Simulation summary

According to r2SCAN+rVV10, the etch step (*N)2(*NH)SiF + HF(g) + HF(g) → (*N)(*NH)SiF2 + *NH + HF(g) (HF breaking the Si-N back bond (to *N), with a second HF as the proton's relay) on (0001)-oriented β-Si₃N₄ capped with F and NH at respective areal densities of 6.0 and 6.0 per nm² (cell area 1.50 nm²) (remark: the product has a lower form) has a ZPVE term in ΔEr (sep. reactants → sep. products) of 0.12 eV.
According to r2SCAN+rVV10, wurtzite-structure ZnO with 25% of its cation sites occupied by Ca ((0001) film, +2% epitaxial strain, one Zn₃₆Ca₁₂O₄₈ SQS supercell) has a mean Bader net atomic charge on zinc of 1.27 e, a mean Bader net atomic charge on calcium of 1.54 e and a mean Bader net atomic charge on oxygen of -1.34 e.
According to HSE06, a Si vacancy (V_Si) near the interface of a coherent Si₀.₅Ge₀.₅ film on Si(001) (2.0 Å into the Si from interface 1, at a site bonded to 4 Si, Fermi level at the VBM of Si0.5Ge0.5, against Si) (remark: one site in one model; a nearby site is lower; a lower state of another sort isn't counted; not checked against measurements) has a defect formation energy in charge state +2 of 4.86 eV, a defect formation energy in charge state +1 of 4.45 eV, a defect formation energy in charge state 0 of 4.02 eV and a defect formation energy in charge state -1 of 4.29 eV.
At the HSE06 level, Sr_Te in α-TeO₂ [P4₁2₁2, no. 92] (atoms exchanged with reservoirs of the pure elements) (remark: not checked against measurements) shows an energy of defect formation with the Fermi level at the gap centre of -4.57 eV, a most stable charge state with the Fermi level at midgap of -2 e and an energy of formation for net charge -2 with the electron chemical potential at the VBM of -0.37 eV.
At the one-shot HSE06 on r2SCAN+rVV10 orbitals and geometries level, a slab model of the orthorhombic Pca21 Hf₀.₅Zr₀.₅O₂ (011) surface (free-standing, 8 cation layers) (P along c, Hf and Zr ordered on alternate planes, 1 NH substituted for as many O per 37 Å² on each face) (remark: this method missed its lab check; it may have no barrier to the lower form; sensitive to the arrangement of H; only metastable; the k-mesh can miss a band edge) shows an ionization energy (IE) from the bulk VBM at the face with positive polarization charge of 6.34 eV and a bulk-referenced IP on the negative side of the polarization of 7.47 eV.
According to transition-state theory on HSE06-D3(BJ)//r2SCAN+rVV10, the etch step (*O)2Si(OH)2 + H2O(g) → (*O)Si(OH)3 + *OH (H2O breaking the Si-O back bond; once the site has reacted with 1 H2O) on amorphous SiO₂ with a free OH density of 1.4 nm⁻² (initial d(Si-O) = 1.61, 1.62, 1.63, 1.63 Å at the reacting Si, 1.63 Å bond broken, cell area 1.45 nm²) (remark: r2SCAN+rVV10 missed its lab check on barriers; a higher saddle may lie on the way; one patch of a glass that a learned potential made; one site of one small amorphous model; the surface is metastable, as it has a lower form) has a log10 of the elementary-step rate per free surface site in s⁻¹ from the gas at p = 1 Torr and T = 25 °C of -13.0, a log10 of the elementary-step rate per free surface site in s⁻¹ from the gas at p = 1 Torr and T = 250 °C of -6.8, a log10 of the elementary-step rate per free surface site in s⁻¹ from the gas at p = 1 Torr and T = 600 °C of -3.4, a common logarithm of the rate coefficient in s⁻¹ for crossing the barrier from the adsorbed state at 25 °C of -11.1, a common logarithm of the rate coefficient in s⁻¹ for crossing the barrier from the adsorbed state at 250 °C of -1.2 and a common logarithm of the rate coefficient in s⁻¹ for crossing the barrier from the adsorbed state at 600 °C of 4.1.
At the PBE0-D3(BJ)/SMD//B3LYP-D4 level, OH⁻ attack on a SiF₃-NHCH₃ cluster representing SiCN with Si–N bond rupture in aqueous medium (1 M etchant, 3 more waters treated explicitly, associative channel) (remark: this method missed its lab check; in ωB97M-V/SMD it lies below a neighboring minimum, so is no barrier from that side) shows a ΔG(separated reactants → TS2) at 25 °C with 2 H transfers in TS2 of 9.3 kJ/mol.
According to rev-vdW-DF2, SiCl₄ adsorbed on an IrSi(011) slab (axes b < a < c), Si-terminated and precovered with 7.6 Si per nm² (supercell area of 1.57 nm²) (remark: this method missed its lab check on clean surfaces) has an adsorption energy E_ads (negative = bound) of -0.42 eV and an E_ads − E_ads(clean surface), positive if weaker of 0.01 eV.
At the PBEsol ΔSCF on r2SCAN+rVV10 geometries level, an Al atom (bonded to 3 Cl, and to 2 N of the surface) of intact adsorbed AlCl3 on AlN(101̄0) slab with each top Al terminated by a single NH₂ and each top N by a single H (adsorbed at an areal density of 1.08/nm²) (remark: its lab check passed, but had no case like this) shows a XPS chemical shift of Al 2p3/2 from the substrate component of 0.96 eV.
At the rev-vdW-DF2 level, the reaction SiHCl3* → SiCl3* + H* on Si-terminated NbSi2(10-12) precovered with 3.9 CH3O per nm² (1.53 nm² cell) (remark: this method missed its lab check on clean surfaces' barriers; the saddle is mainly another motion than the bond's breaking) shows a transition-state energy referenced to the vapour-phase reactant of -0.27 eV.
According to optB88-vdW//rev-vdW-DF2, the reaction CH3OH* → CH3* + OH* on Ru(0001) precovered with 1.3 dmpd per nm² (1.59 nm² cell, dmpd: 2,4-dimethylpentadienyl) (remark: the same calculation in rev-vdW-DF2 missed its lab check on clean surfaces' barriers; a structure isn't fully relaxed; the clean surface's cell may differ in width) has a transition-state energy relative to that on the clean surface, both referenced to the gas phase of -0.09 eV.
At the r2SCAN on HSE06 geometries level, Al on Si's site next to O on C's site in 4H-SiC [P63mc] (4H polytype, charge 0, spin 1/2, on the hexagonal site of C and the quasi-cubic site of Si, about C1 symmetry, nucleus: Si with 4 C at 1.87 to 1.89 Å, 2.9 Å from the atom with the most spin, the 3rd highest in isotropic coupling's size of 3 such) (remark: the isotropic part lacks core polarization) shows a Fermi-contact hyperfine coupling a for silicon-29 of -30.7 MHz and an anisotropic ²⁹Si hyperfine constant b (A∥ = a + 2b) of -2.42 MHz.